{"formula": "Cd2OS", "sg": "I-42d", "case": "(101) surface, ending in half a plane of Cd over S, from the bulk band edges", "xc": "DFT-HSE06", "ionization potential (IP) [eV]": 6.48}
{"formula": "double perovskite Sr2GdSbO6", "case": "(10-1) surface plane, terminated by O over O and O, from the bulk band edges", "xc": "DFT-HSE06", "conduction band minimum below the vacuum level [eV]": 1.25}
{"formula": "monoclinic ScGa7N8", "sg": "#8", "case": "N self-interstitial (N_i)", "xc": "r²SCAN with HSE06 band edges", "ZPL energy for electron capture by the +2 charge state [eV]": 2.33, "relaxation energy for electron capture in charge state +2 [eV]": 0.68, "photoluminescence peak energy for radiative recombination of a conduction-band electron with the defect in charge state +2 [eV]": 1.65, "FWHM at room temperature of the luminescence from electron capture by a centre of charge +2 [eV]": 0.73}
{"formula": "rhombohedral Ge3(PO4)F3", "sg": "#146", "case": "(11-20) surface plane, terminated by GeF over O, from the bulk band edges", "xc": "DFT-HSE06", "ionization potential (IP) [eV]": 7.95}
{"formula": "rock-salt SrS", "sg": "#225", "case": "interstitial Li (Li_i)", "xc": "DFT-HSE06", "transition level ε(+/0) measured from the VBM [eV]": 3.39, "transition level ε(+/0) measured down from the CBM [eV]": 0.05}
{"formula": "monoclinic HfO2", "sg": "P21/c", "case": "Ba on Hf's site next to N on O's site", "xc": "DFT-r2SCAN", "remark": "Ba_Hf–N_O(+4) may not be converged; the host may rearrange around Ba_Hf–N_O(+3); the host may rearrange around Ba_Hf–N_O(+4)", "transition level ε(4+/3+) measured from the VBM [eV]": -0.40}
{"formula": "monoclinic InGaZnO4", "sg": "#10", "case": "H–vacancy defect pair (H_i–V_In), ordered alloy", "xc": "DFT-HSE06", "remark": "the host may rearrange around v_In–H_i(+1); the host may rearrange around v_In–H_i(0)", "metastable transition level ε(+/0) measured from the VBM [eV]": 1.43, "metastable transition level ε(+/0) measured down from the CBM [eV]": 1.55}
{"formula": "orthorhombic AgNTe2", "sg": "#65", "case": "(101) surface plane, terminated by 2 Te over 2 Ag and, on the other side, terminated by N over 2 Te", "xc": "r²SCAN+rVV10", "surface energy averaged over both terminations [J/m^2]": 0.16, "mean surface stress (f_xx + f_yy)/2 (tension positive) [N/m]": 0.2}